Computed values

* MgZn4Se3Te2 (space group Cm), (001)-plane biaxial strain: +2%, cell clamped out of plane: DFT (PBEsol) energy relative to the unstrained structure 7.413 meV/atom, average in-plane stress (tensile positive) 2.249 GPa
* AuSiAs (space group R3m), -1.5% uniaxial strain along [11-20]: optB88-vdW energy relative to the unstrained structure 1.562 meV/atom, uniaxial stress (tension positive) -1.452 GPa
* BiSbSeTe2 (space group P2/m), -0.75% uniaxial strain along [010]: r2SCAN+D3(BJ) energy relative to the unstrained structure 0.359 meV/atom, uniaxial stress (tension positive) -0.478 GPa
* Mo2CoB2 (space group Immm), ε_biax = +0.5% in the (001) plane: PET-OMAD-S (machine-learned potential) energy relative to the unstrained structure 0.809 meV/atom, average in-plane stress (tensile positive) 2.571 GPa